Within r2SCAN, the lanthanum magnesium hafnium oxide La8MgHf4O20 [Pm] is found to have an electron density of states mass of 6.2 m_e, an effective density of conduction states at 300 K of 3.8e+20 per cm³, a distance to the next conduction band of 0.10 eV, a hole mass of 4.2 m_e, a hole density of states mass of 5.2 m_e and an effective density of valence states at 300 K of 3e+20 per cm³.
Within r²SCAN+U, Ra2LaCu2CoO7 [Pmmm] is found to have an electron density of states mass of 1.0 m_e, an effective density of conduction states at 300 K of 2.6e+19 per cm³, a distance to the next conduction band of its spin of 0.01 eV, a hole mass of 0.75 m_e, a hole density of states mass of 3.2 m_e and an effective density of valence states at 300 K of 1.4e+20 per cm³.
Within r²SCAN+rVV10, the potassium silver aluminum bromide KAgAl2Br8 [P-3] is found to have an electron density of states mass of 0.35 m_e, an effective density of conduction states at 300 K of 5.3e+18 per cm³, a distance to the next conduction band of 1.44 eV, a hole mass of 4.1 m_e, a hole density of states mass of 8.8 m_e and an effective density of valence states at 300 K of 6.5e+20 per cm³.
Within r²SCAN+U, K6NiSi2O8 [P-1] is found to have an electron density of states mass of 7.1 m_e, an effective density of conduction states at 300 K of 4.7e+20 per cm³, a distance to the next conduction band of 0.77 eV, a hole density of states mass of 27 m_e, an effective density of valence states at 300 K of 3.4e+21 per cm³ and a distance to the next valence band of 0.02 eV.
C4H2N3S2 [P-1] was studied in r²SCAN+rVV10, where its electron density of states mass equals 2.5 m_e, its effective density of conduction states at 300 K equals 9.7e+19 per cm³, its distance to the next conduction band equals 0.02 eV, its hole mass equals 3.4 m_e, its hole density of states mass equals 3.5 m_e and its effective density of valence states at 300 K equals 1.7e+20 per cm³.
CaHf(SO4)3 [R3c] was studied in r2SCAN, where its electron density of states mass equals 9.8 m_e, its effective density of conduction states at 300 K equals 7.7e+20 per cm³, its distance to the next conduction band equals 0.00 eV, its hole mass equals 14 m_e, its hole density of states mass equals 15 m_e and its effective density of valence states at 300 K equals 1.5e+21 per cm³.
Within r2SCAN, Rb2GaF5 [P4/mmm] is found to have an electron density of states mass of 0.57 m_e, an effective density of conduction states at 300 K of 1.1e+19 per cm³, a distance to the next conduction band of 2.45 eV, a hole mass of 18 m_e, a hole density of states mass of 16 m_e and an effective density of valence states at 300 K of 1.6e+21 per cm³.
Within r2SCAN, zircon-type calcium chromate is found to have an electron density of states mass of 1.4 m_e, an effective density of conduction states at 300 K of 4.3e+19 per cm³, a distance to the next conduction band of 0.32 eV, a hole mass of 4.9 m_e, a hole density of states mass of 6.0 m_e and an effective density of valence states at 300 K of 3.7e+20 per cm³.
the indium aluminum fluoride In3Al2F9 [R-3c] was studied in r2SCAN, where its electron density of states mass equals 1.8 m_e, its effective density of conduction states at 300 K equals 5.9e+19 per cm³, its distance to the next conduction band equals 0.00 eV, its hole mass equals 3.9 m_e, its hole density of states mass equals 6.5 m_e and its effective density of valence states at 300 K equals 4.1e+20 per cm³.
K2B10O14(OH)4·H2O [P-1] was studied in r2SCAN, where its electron density of states mass equals 0.58 m_e, its effective density of conduction states at 300 K equals 1.1e+19 per cm³, its distance to the next conduction band equals 0.77 eV, its hole mass equals 12 m_e, its hole density of states mass equals 9.1 m_e and its effective density of valence states at 300 K equals 6.9e+20 per cm³.
Within r²SCAN+rVV10, K2Te (potassium telluride) [Fm-3m] is found to have an electron density of states mass of 0.31 m_e, an effective density of conduction states at 300 K of 4.4e+18 per cm³, a distance to the next conduction band of 2.75 eV, a hole mass of 16 m_e, a hole density of states mass of 47 m_e and an effective density of valence states at 300 K of 8.1e+21 per cm³.
CsSnBO3 [P213] was studied in r2SCAN, where its electron density of states mass equals 3.1 m_e, its effective density of conduction states at 300 K equals 1.4e+20 per cm³, its distance to the next conduction band equals 0.00 eV, its hole mass equals 4.7 m_e, its hole density of states mass equals 13 m_e and its effective density of valence states at 300 K equals 1.2e+21 per cm³.
the thallium indium bromide Tl2InBr3 [R-3c] was studied in r²SCAN+rVV10, where its electron density of states mass equals 0.75 m_e, its effective density of conduction states at 300 K equals 1.6e+19 per cm³, its distance to the next conduction band equals 0.56 eV, its hole mass equals 0.39 m_e, its hole density of states mass equals 0.39 m_e and its effective density of valence states at 300 K equals 6.1e+18 per cm³.
the copper zinc fluoride Cu2ZnF8 [P21/c] was studied in r2SCAN, where its electron density of states mass equals 2.6 m_e, its effective density of conduction states at 300 K equals 1.1e+20 per cm³, its distance to the next conduction band equals 0.00 eV, its hole mass equals 4.6 m_e, its hole density of states mass equals 15 m_e and its effective density of valence states at 300 K equals 1.4e+21 per cm³.
the sodium bismuth cobalt chloride NaBiCoCl6 [P-31c] was studied in r²SCAN+U+rVV10, where its electron density of states mass equals 21 m_e, its effective density of conduction states at 300 K equals 2.5e+21 per cm³, its distance to the next conduction band of its spin equals 0.62 eV, its hole mass equals 9.1 m_e, its hole density of states mass equals 11 m_e and its effective density of valence states at 300 K equals 9.7e+20 per cm³.
KYb(CO3)2 [C2/c] was studied in r2SCAN, where its electron density of states mass equals 16 m_e, its effective density of conduction states at 300 K equals 1.6e+21 per cm³, its distance to the next conduction band of its spin equals 0.00 eV, its distance to the conduction bottom of the other spin equals 4.51 eV, its hole mass equals 2.6 m_e and its hole density of states mass equals 2.6 m_e.
the potassium thorium molybdenum oxide K8ThMo6O24 [P-1] was studied in r2SCAN, where its electron density of states mass equals 14 m_e, its effective density of conduction states at 300 K equals 1.4e+21 per cm³, its distance to the next conduction band equals 0.00 eV, its hole density of states mass equals 18 m_e, its effective density of valence states at 300 K equals 2e+21 per cm³ and its distance to the next valence band equals 0.00 eV.
Within r2SCAN, langbeinite-type Rb2Cd2Be3F12 is found to have an electron density of states mass of 0.65 m_e, an effective density of conduction states at 300 K of 1.3e+19 per cm³, a distance to the next conduction band of 0.91 eV, a hole mass of 20 m_e, a hole density of states mass of 19 m_e and an effective density of valence states at 300 K of 2.1e+21 per cm³.
the rubidium yttrium neptunium selenide Rb2YNpSe4 [P2/m] was studied in r²SCAN+rVV10, where its electron density of states mass equals 0.73 m_e, its effective density of conduction states at 300 K equals 1.6e+19 per cm³, its distance to the next conduction band of its spin equals 0.00 eV, its distance to the conduction bottom of the other spin equals 0.22 eV, its hole mass equals 0.91 m_e and its hole density of states mass equals 1.6 m_e.
the erbium magnesium selenide Er2MgSe4 [Fd-3m] was studied in r²SCAN+rVV10, where its electron density of states mass equals 0.38 m_e, its effective density of conduction states at 300 K equals 5.9e+18 per cm³, its distance to the next conduction band equals 0.51 eV, its hole mass equals 0.95 m_e, its hole density of states mass equals 2.2 m_e and its effective density of valence states at 300 K equals 8.2e+19 per cm³.
Within r2SCAN, the barium strontium rhodium oxide BaSr2RhO6 [P21/c] is found to have an electron density of states mass of 6.7 m_e, an effective density of conduction states at 300 K of 4.3e+20 per cm³, a distance to the next conduction band of its spin of 0.00 eV, a hole mass of 15 m_e, a hole density of states mass of 14 m_e and an effective density of valence states at 300 K of 1.4e+21 per cm³.
BaCrO4 (barium chromate) [Cmcm] was studied in r2SCAN, where its electron density of states mass equals 1.6 m_e, its effective density of conduction states at 300 K equals 5.2e+19 per cm³, its distance to the next conduction band equals 0.29 eV, its hole mass equals 5.4 m_e, its hole density of states mass equals 8.9 m_e and its effective density of valence states at 300 K equals 6.6e+20 per cm³.
hedyphane (Ca2Pb3(AsO4)3Cl) was studied in r2SCAN, where its electron density of states mass equals 2.5 m_e, its effective density of conduction states at 300 K equals 9.8e+19 per cm³, its distance to the next conduction band equals 0.10 eV, its hole mass equals 2.0 m_e, its hole density of states mass equals 3.9 m_e and its effective density of valence states at 300 K equals 1.9e+20 per cm³.
the cerium rhodium oxide CeRh2O5 [Pnma] was studied in r2SCAN, where its electron density of states mass equals 24 m_e, its effective density of conduction states at 300 K equals 3e+21 per cm³, its distance to the next conduction band equals 0.00 eV, its hole mass equals 5.1 m_e, its hole density of states mass equals 10 m_e and its effective density of valence states at 300 K equals 8.5e+20 per cm³.
MnTi5(PO4)6 [P1] was studied in r²SCAN+U, where its electron density of states mass equals 18 m_e, its effective density of conduction states at 300 K equals 2e+21 per cm³, its distance to the next conduction band of its spin equals 0.25 eV, its hole density of states mass equals 17 m_e, its effective density of valence states at 300 K equals 1.8e+21 per cm³ and its distance to the next valence band of its spin equals 0.13 eV.
C28H26CuN4O10 [P-1] was studied in r²SCAN+rVV10, where its electron density of states mass equals 12 m_e, its effective density of conduction states at 300 K equals 1e+21 per cm³, its distance to the next conduction band of its spin equals 0.48 eV, its distance to the conduction bottom of the other spin equals 0.47 eV, its hole density of states mass equals 13 m_e and its effective density of valence states at 300 K equals 1.2e+21 per cm³.
h-tungsten trioxide [P6/mmm] was studied in r2SCAN, where its electron density of states mass equals 0.61 m_e, its effective density of conduction states at 300 K equals 1.2e+19 per cm³, its distance to the next conduction band equals 0.08 eV, its hole mass equals 2.0 m_e, its hole density of states mass equals 6.2 m_e and its effective density of valence states at 300 K equals 3.9e+20 per cm³.
Na3Mg2SbO6 [C2/m] was studied in r2SCAN, where its electron density of states mass equals 0.41 m_e, its effective density of conduction states at 300 K equals 6.6e+18 per cm³, its distance to the next conduction band equals 3.78 eV, its hole mass equals 5.9 m_e, its hole density of states mass equals 13 m_e and its effective density of valence states at 300 K equals 1.2e+21 per cm³.
BaGa2Ge2O8 [C2/c] was studied in r2SCAN, where its electron density of states mass equals 0.41 m_e, its effective density of conduction states at 300 K equals 6.7e+18 per cm³, its distance to the next conduction band equals 1.51 eV, its hole mass equals 28 m_e, its hole density of states mass equals 18 m_e and its effective density of valence states at 300 K equals 1.9e+21 per cm³.
Within r²SCAN+rVV10, the calcium telluride Ca6Te5 [C2/m] is found to have an electron density of states mass of 1.3 m_e, an effective density of conduction states at 300 K of 3.7e+19 per cm³, a distance to the next conduction band of 0.38 eV, a hole mass of 2.5 m_e, a hole density of states mass of 6.0 m_e and an effective density of valence states at 300 K of 3.7e+20 per cm³.
PbFCl-type barium hydride bromide was studied in r²SCAN+rVV10, where its electron density of states mass equals 0.53 m_e, its effective density of conduction states at 300 K equals 9.7e+18 per cm³, its distance to the next conduction band equals 1.06 eV, its hole mass equals 1.1 m_e, its hole density of states mass equals 1.4 m_e and its effective density of valence states at 300 K equals 4.2e+19 per cm³.
C30H30O4 [P-1] was studied in r²SCAN+rVV10, where its electron density of states mass equals 9.1 m_e, its effective density of conduction states at 300 K equals 6.9e+20 per cm³, its distance to the next conduction band equals 2.30 eV, its hole mass equals 2.5 m_e, its hole density of states mass equals 7.0 m_e and its effective density of valence states at 300 K equals 4.7e+20 per cm³.